{"formula": "non-crystalline InGaZnO4", "case": "In atom (with a share of the trapped electrons; neighbours O at 2.11, 2.15, 2.18, 2.35 and 2.38 Å; nearest metal Zn at 2.71 Å; 1.97 Å from the defect) at an O vacancy (charge 0; the missing O was bonded to 3 In and 1 Zn; nearest metals Zn at 1.6 Å, In at 2.0 Å, In at 2.3 Å, In at 2.5 Å and Zn at 3.0 Å)", "xc": "r2SCAN", "remark": "not checked against measurements; a learned potential made the glass; with the core hole its sign may differ", "initial-state In 1s core-level binding energy shift relative to the In average in the defect-free film [eV]": -0.02, "initial-state ΔBE(In 1s) vs. the same atom without the defect [eV]": 0.27}